U2SrO6 (Immm, no. 71) was studied in r²SCAN, where its volumetric mass density equals 9.05 g/cc, its energy relative to competing phases equals 48 meV/atom and its energy of cohesion equals 6.82 eV atom⁻¹.
Within a learned potential, on a structure that the potential relaxed and DFT didn't, Sc2P3 (I-43d, no. 220) is found to have a volume after relaxation with a machine-learning interatomic potential instead of DFT of 18.25 Å³/atom, a MLIP formation energy (MLIP-relaxed structure, no DFT relaxation) of -0.899 eV atom⁻¹ and a ML-potential decomposition energy (negative if stable, structure relaxed by the potential and not by DFT) of 409 meV/atom.
Within HSE, PaBiBa2O6 (Fm-3m, no. 225) is found to have a calculated lowest direct bandgap of 3.77 eV.
FeAsO4 (ferric arsenate) (P2_1/c, no. 14) was studied in r²SCAN+U, where its bulk modulus equals 40 GPa.
Within r²SCAN, CuV2O6 (copper metavanadate) (P4/mmm, no. 123) is found to have a calculated band-gap energy of 1.55 eV.
Ra2NiRhO6 (Fm-3m) (double counting: following, kelvin: 600) was studied in PBEsol+DMFT at 600 K, where its magnetic-ion contribution to the states at the poorer edge of that gap equals 25 %.
TlMn2AsTe (P4/nmm, no. 129) was studied in HSE, where its calculated band-gap energy equals 0.51 eV.
NiGdP (P-6m2, no. 187) was studied in r²SCAN, where its shear modulus of elasticity equals 66 GPa and its elastic modulus (E) equals 168 GPa.
Rh3Y2Si2 (Pbam, no. 55) was studied in r²SCAN, where its ΔHf equals -1.02 eV atom⁻¹.
Within r²SCAN, MnCrSb (P4_2/mmc, no. 131) is found to have a largest local moment of 4.16 Bohr magnetons, a volume magnetization μ0M of 0.00 T and a magnetic energy difference ΔE = E_other − EFM (lowest-energy other order) of -321 meV per magnetic atom.
Within HSE, ferroselite (iron diselenide) is found to have a calculated band-gap energy of 1.59 eV. When it is measured, the band gap is 0.9 eV.
Mn3Cu2F10 (P-1, no. 2) was studied in r²SCAN+U, where its calculated band-gap energy equals 1.51 eV.
Mg3Li9Ge4 (Pmm2, no. 25) was studied in GGA-PBE, where its ΔHf equals -0.33 eV atom⁻¹.
HgYCsSe3 (Cmcm, no. 63) was studied in r²SCAN+rVV10, where its ΔHf equals -1.47 eV atom⁻¹.
manganochromite (manganese chromite) was studied in spin-polarised G0W0@r²SCAN, where its energy of the lowest unoccupied d state above the CBM (G0W0 from r2SCAN) equals 0.00 eV.
Within r²SCAN, RuFeSc2 (I4/mmm, no. 139) is found to have a largest local moment of 2.84 Bohr magnetons, a volume magnetization μ0M of 0.00 T, a magnitude of the spin polarisation of the Fermi-level density of states of 0.0 % and a magnetic energy difference ΔE = E_other − EFM (lowest-energy other order) of -17.7 meV per magnetic atom.
Within r²SCAN, Pb3O4 (red lead) (C2/m, no. 12) is found to have an ε_elec from r2SCAN of 5.91.
Within HSE, ZnSiTe3 (C2/m, no. 12) is found to have a calculated band-gap energy of 1.43 eV.
Within r²SCAN+U+rVV10, Cs2MnBr4 (cesium tetrabromomanganate(II)) (Cmc2_1, no. 36) is found to have a ΔHf of -1.67 eV atom⁻¹.
CuNaSe (P4/nmm, no. 129) was studied in HSE, where its calculated band-gap energy equals 1.27 eV.
Within r²SCAN, Tl2PdSr (Cmcm, no. 63) is found to have a shear modulus of elasticity of 13 GPa and an elastic modulus (E) of 36 GPa.
Ca2NiSn2 (C2/m) was studied in r²SCAN, where its volumetric mass density equals 5.08 g/cc, its energy relative to competing phases equals -2 meV/atom, its energy of cohesion equals 3.67 eV atom⁻¹ and its electronic DOS g(EF) equals 0.48 per eV per atom.
Within r²SCAN, RhCaSrH5 (P4/nmm, no. 129) is found to have a ΔHf of -0.67 eV atom⁻¹.
Within r²SCAN, Al3Mn (Pm-3m, no. 221) is found to have a largest local moment of 3.35 Bohr magnetons, a volume magnetization μ0M of 0.00 T, a magnitude of the spin polarisation of the Fermi-level density of states of 0.0 % and a magnetic energy difference ΔE = E_other − EFM (lowest-energy other order) of -67.3 meV per magnetic atom.